Simulation summary

Task: estimate the r2SCAN result for ScTlSe2 (R-3m, no. 166) (temperature: 900, carriers: electrons, doping: 19).
Answer: mobility of electrons at 900 K by AMSET along the second-best axis 2 cm²/(V s), share of polar phonons in the pure crystal's scattering of electrons at 900 K 94 %, rate at which polar phonons scatter electrons in the pure crystal at 900 K 597.0 per ps, mobility with 10¹⁹ electrons per cm³ at 900 K by AMSET 2 cm²/(V s), conductivity with 10¹⁹ electrons per cm³ at 900 K by AMSET 3 S/cm and peak power factor with electrons at 900 K by AMSET along the best axis 17.0 μW/(cm K²)

Q: What does r2SCAN give for NaF3 (P-3c1, no. 165)?
A: The density is 2.84 g/cm³, the energy above competing phases is 48 meV/atom and the cohesive energy is 2.38 eV/atom.

Task: estimate the Boltzmann equation in r2SCAN+rVV10 result for AgP2 (P2_1/c, no. 14) (temperature: 300).
Answer: mean lattice thermal conductivity in r2SCAN with dispersion forces at 300 K 1.14 W/(m K), lattice thermal conductivity in its worst direction at 300 K by the Boltzmann equation in r2SCAN 0.74 W/(m K), ratio of the best direction's lattice thermal conductivity to the worst's at 300 K by the Boltzmann equation in r2SCAN 2.07, mean width of the phonons, as a share of their frequency, at 300 K by the Boltzmann equation in r2SCAN 2.90 % and share of the lattice thermal conductivity that is tunnelling between modes at 300 K by the Boltzmann equation in r2SCAN 16.00 %

Task: estimate the a thermal average over PBEsol's bands (fitted to HSE06's, with spin-orbit coupling) result for Zn5OS4 (I-4) (carriers: holes).
Answer: holes' conductivity mass on HSE06's bands 1.113 mₑ

Task: estimate the a photodiode's simulation (drift-diffusion, with HSE06's gap and AMSET on r2SCAN's bands) result for MgInAlTe4 (I-4) (wavelength: 430, thickness: 400, diameter: 20, bias: 0.8, gap: HSE06, bands: semilocal).
Answer: photodiode bandwidth 27.08 GHz, quantum efficiency at 430 nm 100 %, bandwidth-efficiency product 27.08 GHz and saturation current density 3221.0 A/cm²

Q: What does r2SCAN give for delafossite LaCuO2 (R-3m) (temperature: 300)?
A: The lattice thermal conductivity along c at 300 K by the Boltzmann equation in r2SCAN is 20.30 W/(m K).

Task: estimate the HSE06+D3 result for BeHg2Te3 (Cmc2_1, no. 36).
Answer: volume 28.6 Å³ per atom

Q: What does r2SCAN+rVV10 give for MgBr2·6H2O (010) (C2/m, no. 12)?
A: The surface energy is 0.25 J/m².

Task: estimate the r2SCAN result for NbSbO4 (Pna21).
Answer: density 5.66 g/cm³, energy above competing phases -33 meV/atom and cohesive energy 5.67 eV/atom
Experimentally, it has a density of 5.68 g/cm³ (stibiocolumbite, calculated from unit cell, X-ray).

Q: What does r2SCAN give for Ta3B2 (100) (P4/mbm, no. 127)?
A: The surface energy is 3.55 J/m².

Q: What does r2SCAN give for PbSn2O6 (Pbcn)?
A: The formation energy is -1.55 eV per atom.

Q: What does r2SCAN give for Mg3Zr9C2N10 (P-3m1)?
A: The bulk modulus is 237 GPa.